Computed values

Formula & Case & Theory & Remark & Result \\
\hline
HCOO on CH$_{2}$CHCH$_{2}$-precovered Rh(211) (2.8 CH$_{2}$CHCH$_{2}$/nm²) & surface cell area 1.07 nm² & RPBE//rev-vdW-DF2 & the same calculation in rev-vdW-DF2 missed its lab check on clean surfaces & formation energy (against H2O(g), CH4(g) and H2(g)) 2.18 eV; change in adsorption energy from the clean surface (positive if weaker) 0.75 eV \\
atomic H adsorbed on Al-terminated γ-TiAl(110) precovered with 21.2 F per nm² & surface cell area 1.37 nm² & optB88-vdW//rev-vdW-DF2 & the same calculation in rev-vdW-DF2 missed its lab check on clean surfaces; the surface itself rearranges; the layer rearranges into a lower form than its reference; an adsorbed state may be short-lived; may include a further rebuilding of the surface; the layer is metastable & formation energy (against H2(g)) -0.15 eV; change in adsorption energy from the clean surface (positive if weaker) 0.40 eV \\
interstitial H in the near-interface region of the Al$_{2}$O$_{3}$/Al$_{0.25}$Ga$_{0.75}$N(0001) system & 5.0 Å into the Al0.25Ga0.75N from interface 2, the N face, (000-1), of Al0.25Ga0.75N against Al2O3, bonded to 1 N at charge +1, bonded to 2 Al + 1 Ga at charge -1, Fermi level at the VBM of Al0.25Ga0.75N, against H2 molecules & HISS & one site in one model; not checked against measurements & formation energy (charge +1) -2.07 eV; formation energy (charge 0) 3.06 eV; formation energy (charge -1) 5.34 eV \\
an O vacancy near the interface of Al2O3 on As-terminated In0.5Ga0.5As(001) & 1.8 Å into the amorphous Al2O3 from interface 1, the upper As-terminated (001) face of In0.5Ga0.5As against Al2O3, at a site bonded to 4 Al, Fermi level at the VBM of In0.5Ga0.5As, against O2 molecules & r2SCAN & one site in one model; not checked against measurements & formation energy (charge 0) 6.52 eV; formation energy (charge -1) 7.49 eV; formation energy (charge -2) 8.27 eV \\
Ti(HCl)Cp(NH)Cl2 adsorbed on N/Ti-terminated TiN(100) & - & r2SCAN+rVV10//rev-vdW-DF2 & the same calculation in rev-vdW-DF2 missed its lab check; a bond is so stretched that an adsorbate may be little more than its pieces; some starts fell apart, so it may be short-lived & formation energy (against Ti(s), CH4(g), HCl(g), NH3(g) and H2(g)) -0.67 eV \\
SiH$_{3}$SiH$_{2}$* on Si-terminated tetragonal MoSi$_{2}$(112) with Cl* preadsorbed at 4.8 nm⁻² & surface cell area 1.24 nm² & rev-vdW-DF2 & this method missed its lab check on clean surfaces; the surface itself rearranges; the layer rearranges into a higher form than its reference, and a lower one may exist & formation energy (against SiH4(g) and H2(g)) -0.35 eV; change in adsorption energy from the clean surface (positive if weaker) 0.56 eV \\
HCOO adsorbed on Ru(0001) precovered with 4.9 C2H5 per nm² & 1.02 nm² cell & optB88-vdW//rev-vdW-DF2 & the same calculation in rev-vdW-DF2 missed its lab check on clean surfaces; the layer has a lower arrangement that the search missed; the search may have missed a lower arrangement of the layer & formation energy (against H2O(g), CH4(g) and H2(g)) 0.33 eV; change in adsorption energy from the clean surface (positive if weaker) -0.20 eV \\
CH$_{2}$C* on Al-terminated NiAl(100) & - & rev-vdW-DF2 & this method missed its lab check & formation energy (against CH4(g) and H2(g)) 1.94 eV \\
Hf(NH3)I2 adsorbed on Hf/N-terminated HfN(100) & - & rev-vdW-DF2 & this method missed its lab check & formation energy (against Hf(s), HI(g), NH3(g) and H2(g)) -5.07 eV \\
Ir(C2H4)2Cp adsorbed on Ir(211) precovered with 5.5 H per nm² & surface cell area 1.82 nm² & r2SCAN+rVV10//rev-vdW-DF2 & the same calculation in rev-vdW-DF2 missed its lab check on clean surfaces & formation energy (against Ir(C2H4)2Cp(g)) -3.78 eV; change in adsorption energy from the clean surface (positive if weaker) 1.84 eV \\
oxygen vacancy (V_O) in the vicinity of the HfO$_{2}$/Ge(001) interface & 0.4 Å into the amorphous HfO2 from interface 1, the upper (001) face of Ge against HfO2, at a site bonded to 2 Ge + 1 Hf, Fermi level at the VBM of Ge, against O2 molecules & HISS & one site in one model; includes a wider rearrangement of the stack; the carrier is trapped on other atoms nearby; not checked against measurements & formation energy (charge +1) 3.46 eV \\
Ni(ads) as an atomic adsorbate on Al-terminated Ni$_{2}$Al$_{3}$(10$\bar{1}$1) & - & r2SCAN+rVV10//rev-vdW-DF2 & the same calculation in rev-vdW-DF2 missed its lab check; a site beneath the surface is lower & formation energy (against Ni(s)) 0.20 eV \\
(CH$_{3}$)$_{3}$CNH adsorbed on the Al-terminated Al$_{3}$Ta(110) surface precovered with 17.2 Al atoms/nm² & surface cell area 1.4 nm² & RPBE//rev-vdW-DF2 & the same calculation in rev-vdW-DF2 missed its lab check on clean surfaces & formation energy (against CH4(g), NH3(g) and H2(g)) 2.83 eV; change in adsorption energy from the clean surface (positive if weaker) 0.05 eV \\
Zr(C2H5)Cp2Cl adsorbed on Al-terminated D023-ZrAl3(110) & - & r2SCAN+rVV10//rev-vdW-DF2 & the same calculation in rev-vdW-DF2 missed its lab check & formation energy (against Zr(s), CH4(g), HCl(g) and H2(g)) 9.70 eV \\
CH3CHI adsorbed on Mo(110) precovered with 10.7 F per nm² & 1.12 nm² cell & r2SCAN+rVV10//rev-vdW-DF2 & the same calculation in rev-vdW-DF2 missed its lab check on clean surfaces; the layer rearranges into a higher form than its reference, and a lower one may exist; an adsorbed state may be short-lived; the layer has a lower arrangement that the search missed & formation energy (against CH4(g), HI(g) and H2(g)) 0.89 eV \\
H_O (one H on an O site) in amorphous In-Al-Zn oxide with In:Al:Zn = 3:1:2 & site-averaged, E$_{F}$ at the CBM, relative to ½O$_{2}$ and ½H$_{2}$ & r2SCAN & a learned potential made the glass; not checked against measurements & formation energy (charge +1) 3.20 eV \\
SiHI2 adsorbed on Co/Si-terminated CoSi(100) precovered with 0.6 iPr-dad per nm² & 1.56 nm² cell, iPr-dad: 1,4-diisopropyl-1,4-diazabutadiene & optB88-vdW//rev-vdW-DF2 & the same calculation in rev-vdW-DF2 missed its lab check on clean surfaces; an adsorbed state may be short-lived & formation energy (against HI(g), SiH4(g) and H2(g)) -3.92 eV \\
Ga on Si's site near the interface of SiO2 on the polar faces of Al0.25Ga0.75N & 2.0 Å into the amorphous SiO2 from interface 2, the N face, (000-1), of Al0.25Ga0.75N against SiO2, at a site bonded to 1 N + 3 O, Fermi level at the VBM of Al0.25Ga0.75N, against α-Ga and Si & HISS & one site in one model; not converged with the cell's size; a broken-symmetry spin state; a hybrid's energy for a metal is a doubtful reference; not checked against measurements & formation energy (charge +1) 3.90 eV \\
interstitial O in amorphous In-Ga-Zn-O with an In:Ga:Zn atomic ratio of 2:1:3 & at a site where it rests at charge 0 as a peroxide ion, with O bonded to Zn at 2.01 Å, Ga at 2.13 Å, Zn at 2.39 Å, and O bonded to Zn at 1.98 Å, Zn at 2.09 Å, In at 2.50 Å, Fermi level at the conduction band minimum, against ½O2 & HSE06 (relaxed in HSE06) & a learned potential made the glass; not checked against measurements, and a related check on crystals missed; one site in one model; includes a lasting rearrangement of the glass & formation energy (charge -2) -0.25 eV \\
interstitial O near the interface of amorphous La2O3 on amorphous SiO2 & 3.3 Å into the amorphous La2O3 from interface 1, bonded to 3 La + 1 O at charge 0, bonded to 4 La at charge -2, Fermi level at the VBM of amorphous La2O3, against O2 molecules & HISS & one site in one model; the defect moves or rebonds away from this site; not checked against measurements & formation energy (charge -1) 2.23 eV \\
one Cl atom replacing one O atom in amorphous Ga-Zn oxide (Ga:Zn atomic ratio 1:2) & O site, originally CN = 3 with r(O–Ga) = 1.86, 1.88 Å and r(O–Zn) = 1.96 Å, E$_{C}$ − E$_{F}$ = 0, w.r.t. ½Cl$_{2}$ and ½O$_{2}$ & r2SCAN & a learned potential made the glass; not checked against measurements; one site in one model; includes a lasting rearrangement of the glass & formation energy (charge +1) 1.98 eV \\
SiClN(CH$_{3}$)$_{2}$ adsorbed on the ScSi (010) face terminated by scandium and silicon (c axis shortest, b axis longest) & - & optB88-vdW//rev-vdW-DF2 & the same calculation in rev-vdW-DF2 missed its lab check; some starts fell apart, so it may be short-lived & formation energy (against CH4(g), NH3(g), SiH4(g), HCl(g) and H2(g)) -0.58 eV \\
Si(CH3)2(CHCH2) adsorbed on Al/Cu-terminated η2-CuAl(001) (axes b < c < a) & - & rev-vdW-DF2 & this method missed its lab check & formation energy (against CH4(g), SiH4(g) and H2(g)) 1.31 eV \\
interstitial F in amorphous In-Ga-Zn oxide (In:Ga:Zn = 2:2:1) & at a site where it rests at charge -1 as a fluoride ion, with F bonded to In at 2.18 Å, In at 2.32 Å, Fermi level at the conduction band minimum, against ½F2 & r2SCAN & a learned potential made the glass; not checked against measurements; one site in one model & formation energy (charge -1) -3.41 eV \\